DFT results

CuAl$_{3}$ (space group #139) by PET-OMAD-S (machine-learned potential) => mean atomic volume 14.8 Å3/atom